Computed values

| formula | symmetry | functional | result |
|---|---|---|---|
| monoclinic InK3Se3 | C2/m, no. 12 | r2SCAN+SOC | valence-band spin splitting 0.00 meV; α (VB spin splitting) 0.00 eV Å; SOC-induced conduction-band spin splitting 0.00 meV; linear spin-splitting coefficient of the conduction band 0.00 eV Å |
| K2LiAsBr6 | R-3 | r2SCAN+SOC | valence-band spin splitting 0.00 meV; α (VB spin splitting) 0.00 eV Å; SOC-induced conduction-band spin splitting 0.00 meV; linear spin-splitting coefficient of the conduction band 0.00 eV Å |
| monoclinic ULa2Ba3P6 | C2/m, no. 12 | r2SCAN+SOC | valence-band spin splitting 0.00 meV; α (VB spin splitting) 0.00 eV Å; SOC-induced conduction-band spin splitting 0.00 meV; linear spin-splitting coefficient of the conduction band 0.00 eV Å |
| Na14Cd2O9 | P-3 | r2SCAN+SOC | valence-band spin splitting 0.00 meV; α (VB spin splitting) 0.00 eV Å; SOC-induced conduction-band spin splitting 0.00 meV; linear spin-splitting coefficient of the conduction band 0.00 eV Å |
| monoclinic YNa2IO6 | P21/c, no. 14 | r2SCAN+SOC | valence-band spin splitting 0.00 meV; α (VB spin splitting) 0.00 eV Å; SOC-induced conduction-band spin splitting 0.00 meV; linear spin-splitting coefficient of the conduction band 0.00 eV Å |
| BiPO4 | P21/m | r2SCAN+SOC | valence-band spin splitting 0.00 meV; α (VB spin splitting) 0.00 eV Å; SOC-induced conduction-band spin splitting 0.00 meV; linear spin-splitting coefficient of the conduction band 0.00 eV Å |
| Na2GeSiS4 | Pmn21 | r2SCAN+SOC | valence-band spin splitting 1 meV; SOC-induced conduction-band spin splitting 0.00 meV |
| HfZr2Se6 | P-3m1 | r2SCAN+SOC | valence-band spin splitting 0.00 meV; α (VB spin splitting) 0.00 eV Å; SOC-induced conduction-band spin splitting 0.00 meV; linear spin-splitting coefficient of the conduction band 0.00 eV Å |
| tetragonal ThLiNaF6 | P42nm, no. 102 | r2SCAN+SOC | valence-band spin splitting 33 meV; α (VB spin splitting) 0.19 eV Å; SOC-induced conduction-band spin splitting 0.00 meV |
| monoclinic P | C2/m, no. 12 | r2SCAN+SOC | valence-band spin splitting 0.00 meV; α (VB spin splitting) 0.00 eV Å; SOC-induced conduction-band spin splitting 0.00 meV; linear spin-splitting coefficient of the conduction band 0.00 eV Å |
| orthorhombic MnKO4 | Pnma, no. 62 | r2SCAN+SOC | valence-band spin splitting 0.00 meV; α (VB spin splitting) 0.00 eV Å; SOC-induced conduction-band spin splitting 0.00 meV; linear spin-splitting coefficient of the conduction band 0.00 eV Å |
| hexagonal Au6Rb4S5 | P-62c, no. 190 | r2SCAN+SOC | valence-band spin splitting 0.00 meV; SOC-induced conduction-band spin splitting 0.00 meV |
| trigonal WIn2Ba3O9 | P-3m1, no. 164 | r2SCAN+SOC | valence-band spin splitting 0.00 meV; α (VB spin splitting) 0.00 eV Å; SOC-induced conduction-band spin splitting 0.00 meV; linear spin-splitting coefficient of the conduction band 0.00 eV Å |
| monoclinic Y2Tl3SbSe6 | C2/m, no. 12 | r2SCAN+SOC | valence-band spin splitting 0.00 meV; α (VB spin splitting) 0.00 eV Å; SOC-induced conduction-band spin splitting 0.00 meV; linear spin-splitting coefficient of the conduction band 0.00 eV Å |
| orthorhombic NaAgC5O5·2H2O | Pbcm, no. 57 | r2SCAN+SOC | valence-band spin splitting 0.00 meV; α (VB spin splitting) 0.00 eV Å; SOC-induced conduction-band spin splitting 0.00 meV; linear spin-splitting coefficient of the conduction band 0.00 eV Å |
| rhombohedral AgNa4At5 | R-3m, no. 166 | r2SCAN+SOC | valence-band spin splitting 0.00 meV; α (VB spin splitting) 0.00 eV Å; SOC-induced conduction-band spin splitting 0.00 meV; linear spin-splitting coefficient of the conduction band 0.00 eV Å |
| triclinic C7H6FNS | P-1, no. 2 | r2SCAN+SOC | valence-band spin splitting 0.00 meV; α (VB spin splitting) 0.00 eV Å; SOC-induced conduction-band spin splitting 0.00 meV; linear spin-splitting coefficient of the conduction band 0.00 eV Å |
| monoclinic Tl2Na2Se3 | C2/m, no. 12 | r2SCAN+SOC | valence-band spin splitting 0.00 meV; α (VB spin splitting) 0.00 eV Å; SOC-induced conduction-band spin splitting 0.00 meV; linear spin-splitting coefficient of the conduction band 0.00 eV Å |
| monoclinic MgKCsBr4 | P21/m, no. 11 | r2SCAN+SOC | valence-band spin splitting 0.00 meV; α (VB spin splitting) 0.00 eV Å; SOC-induced conduction-band spin splitting 0.00 meV; linear spin-splitting coefficient of the conduction band 0.00 eV Å |
| orthorhombic C11H12Cl2N2S2 | Fdd2, no. 43 | r2SCAN+SOC | valence-band spin splitting 1 meV; SOC-induced conduction-band spin splitting 2 meV |
| orthorhombic ScAgGeS3 | Pnma, no. 62 | r2SCAN+SOC | valence-band spin splitting 0.00 meV; α (VB spin splitting) 0.00 eV Å; SOC-induced conduction-band spin splitting 0.00 meV; linear spin-splitting coefficient of the conduction band 0.00 eV Å |
| RaPb2S3 | Immm | r2SCAN+SOC | valence-band spin splitting 0.00 meV; α (VB spin splitting) 0.00 eV Å; SOC-induced conduction-band spin splitting 0.00 meV; linear spin-splitting coefficient of the conduction band 0.00 eV Å |
| RaSc2F8 | C2/m | r2SCAN+SOC | valence-band spin splitting 0.00 meV; α (VB spin splitting) 0.00 eV Å; SOC-induced conduction-band spin splitting 0.00 meV; linear spin-splitting coefficient of the conduction band 0.00 eV Å |
| monoclinic Tl5CsO8 | C2/m, no. 12 | r2SCAN+SOC | valence-band spin splitting 0.00 meV; α (VB spin splitting) 0.00 eV Å; SOC-induced conduction-band spin splitting 0.00 meV; linear spin-splitting coefficient of the conduction band 0.00 eV Å |